Q: What does DFT (r2SCAN) give for BAsO3 [Fdd2]?
A: The calculated bandgap is 4.39 eV.

Task: estimate the r2SCANh result for La5Lu3Hf8O28 [C2].
Answer: calculated bandgap 5.36 eV

Q: What does HSEsol give for KAg3Te2 [P-3m1]?
A: The calculated bandgap is 2.04 eV.

Q: What does hybrid DFT (HSE06) give for K2PdI2Br4 [Imm2]?
A: The calculated bandgap is 0.55 eV.

Task: estimate the DFT (r2SCAN) result for AuBe2N [I-42d].
Answer: calculated bandgap 0.00 eV

Q: What does r2SCAN+U give for CrO(OH) [Pna21]?
A: The calculated bandgap is 2.57 eV.
Experiment gives CrO(OH) (phase not stated) an optical gap of 3.0 eV (n-type inner layer of passive film on Cr, pH 8.5 buffer, photocurrent spectroscopy).

Q: What does hybrid DFT (HSE06) give for NbSiBr8 [C2/m]?
A: The calculated bandgap is 1.97 eV.

Task: estimate the r2SCAN+rVV10 result for spinel Lu2MgS4.
Answer: calculated bandgap 2.28 eV

Task: estimate the hybrid DFT (HSE06) result for Cs2BiInI6 [Fm-3m].
Answer: calculated bandgap 0.70 eV

Q: What does hybrid DFT (HSE06) give for V3O5 [Cmcm]?
A: The calculated bandgap is 0.00 eV.
In the lab, V3O5 (semiconducting low-temperature phase, P2/c) shows an optical gap of 0.62 eV (single crystal, 296 K, direct-transition plot, approximate, reflectance).

Q: What does hybrid DFT (HSE06) give for RbCaBr3 [Pnma]?
A: The calculated bandgap is 5.96 eV.

Task: estimate the DFT-PBE result for La2UBi3 [C2/m].
Answer: calculated bandgap 0.00 eV

Task: estimate the DD-r2SCANH with spin-orbit coupling result for LiRhS2 [P-3m1].
Answer: calculated bandgap 1.66 eV

Task: estimate the hybrid DFT (HSE06) result for BaPdZrSe3 [Cmcm].
Answer: calculated bandgap 0.25 eV

Task: estimate the DFT-PBE result for TmPtGa [P-62m] (remark: 4f levels left out).
Answer: calculated bandgap 0.00 eV

Q: What does hybrid DFT (HSE06) give for Rb2Ni3S4 [Fmmm]?
A: The calculated bandgap is 2.25 eV.